When In<sub>8</sub>SSe<sub>6</sub>Te (Cm) (+1.6% biaxial strain in the (100) plane) is calculated with DFT-r2SCAN, the electron effective mass is 0.11 electron masses.